Calculated properties

When As replacing Si in B20 RuSi (dopant-favourable growth limit, (Δμ_As, Δμ_Si) = (-0.67, -1.32) eV with respect to the elements) is calculated with r2SCAN with HSE06 band edges + a hydrogenic model with r2SCAN's band mass (remark: an unsure finite-size correction; not checked against measurements), the charge-state 0 formation energy (E_F at the VB maximum) is 1.01 eV.